Computed values

crystal  symmetry  case  functional  remark  result
InGa<sub>3</sub>AlP<sub>5</sub>  Cm, monoclinic  (010) surface plane, slab thickness = 7.8 Å  PBEsol+D3(BJ)  -  ionization potential 5.46 eV
MoMnFeAl  F-43m, cubic  -  DFT (PBEsol)  -  electronic density of states near the Fermi level (within about 0.2 eV) 0.456 states/eV per atom; Fermi velocity averaged over the Fermi surface 2.049 10⁵ m/s; Voigt–Reuss–Hill shear modulus 127.5 GPa; E<sub>Hill</sub> 326.8 GPa; elastic stiffness c11 415.9 GPa; elastic stiffness c12 166.4 GPa
ErH3O3  P63/m  (0001) surface, 3.5 Å film  r2SCAN meta-GGA  not the ground state; doubtful  ionization potential 5.13 eV
Ga4AlSb5  I-4m2  (100) surface, 4.3 Å film  HSE06 hybrid DFT  -  γ<sub>surf</sub> 0.45 J/m2
LiZrRhPb  F-43m, cubic  neutral zirconium vacancy, 32-atom simulation cell, with respect to the elemental phases  r²SCAN+rVV10  doubtful: it includes the strain energy of another functional's geometry  defect formation enthalpy ΔH<sub>f</sub> 2.06 eV
Cd<sub>6</sub>MgZnS<sub>8</sub>  Pm, monoclinic  -  BLYP  -  effective mass of electrons 0.16 m_e
SrLaAsSe  R3m, rhombohedral  substitutional bromine impurity at the selenium site, 1 in every 7 substituted  r2SCAN meta-GGA  doubtful  substitution energy E<sub>sub</sub> 0.45 eV
RuCo<sub>4</sub>Ni<sub>3</sub>  Pmm2, orthorhombic  (110) surface plane, slab thickness = 4.1 Å  DFT (PBEsol)  -  average nearest-neighbor distance 2.380 angstrom; extent of the slab's atomic coordinates along the surface normal 1.973 angstrom; minimum atomic pair distance r<sub>min</sub> 2.323 angstrom
LaPt<sub>3</sub>Al<sub>2</sub>  P6/mmm, hexagonal  substitutional tin impurity at the aluminum site, 1 in every 12 substituted  r2SCAN meta-GGA  -  lattice parameter along the a axis 5.650 angstrom; cell parameter along the c axis 3.991 angstrom; doped-site bond distance d<sub>avg</sub>, averaged over the 6 nearest neighbours 2.684 angstrom; volumetric strain based on volume per atom 1.345 %
titanium monosilicide (TiSi)  Cmmm, orthorhombic  neutral silicon vacancy, 32-atom supercell, Ti-rich conditions  HSE06 hybrid DFT  doubtful: it includes the strain energy of another functional's geometry  defect formation enthalpy ΔH<sub>f</sub> 0.99 eV
corundum-type titanium sesquioxide  R-3c, rhombohedral  substitutional antimony impurity at the titanium site, 1 in every 16 substituted  r2SCAN meta-GGA  doubtful  substitution energy E<sub>sub</sub> 6.96 eV
Sc<sub>3</sub>S<sub>4</sub>  Cmmm, orthorhombic  substitutional bismuth impurity at the scandium site (site 2 of 2), 1 in every 12 substituted  MACE-MPA-0 (machine-learned potential)  -  substitution energy E<sub>sub</sub> 4.67 eV